First-principles data

one-shot HSE06 on r2SCAN+rVV10 orbitals and geometries predicts that a suspended 6-cation-layer-thick TiO₂ membrane cut parallel to the (101) plane of anatase (I41/amd) ((2×1) surface supercell, unpassivated, 2 Ga_Ti + 1 V_O per 39 Å², dopants in the top cation layer) (remark: the same calculation in r2SCAN+rVV10 missed its lab check) has a segregation energy of Ga from the film's middle, negative if favorable of -0.238 eV per Ga.

one-shot HSE06 on r2SCAN+rVV10 orbitals and geometries gives a free-standing (0001) film of 7 cation layers cut from wurtzite (P63mc) AlN (2×2 cell, with 3 × (OH⁻ added on the positive face and H⁺ added on the negative face), doped with 1 Ga for Al per 33 Å² cell, dopants in the outermost cation layer at the polarization's positive face) (remark: the same calculation in r2SCAN+rVV10 missed its lab check) a segregation energy of Ga from the film's middle, negative if favorable of 0.052 eV per Ga.

r2SCAN on r2SCAN+rVV10 geometries predicts that an isolated slab with 6 metal-atom layers built from bulk P21/c ZrO₂ in the (1̄11) orientation (2 substitutional Ga (surface-layer Zr site) and 1 V_O per 44 Å² supercell, clean slab) (remark: the same calculation in r2SCAN+rVV10 missed its lab check) has a segregation energy of Ga from the film's middle, negative if favorable of -0.695 eV per Ga.

one-shot HSE06 on r2SCAN+rVV10 orbitals and geometries predicts that an isolated slab with 6 metal-atom layers built from bulk P21/c Hf₀.₅Zr₀.₅O₂ in the (1̄11) orientation (Hf and Zr on alternating cation planes, unpassivated surfaces, 2 Ga_Hf and 1 V_O per 44 Å² supercell, dopants in the first (outermost) cation layer) (remark: the same calculation in r2SCAN+rVV10 missed its lab check) has a segregation energy of Ga from the film's middle, negative if favorable of -0.778 eV per Ga.